Calculated properties

Ir [Fm-3m], Ru-O pair (Ru on Ir's site and O off-centre on a vacant Ir site), 108-site supercell, 4.56 Å apart, on lattice sites 3.85 Å apart, sharing no host neighbours, O beside 3 Ir / r2SCAN / shortest O-Ir interatomic distance 2.00 Å / offset Δr(O) from the lattice site 1.11 Å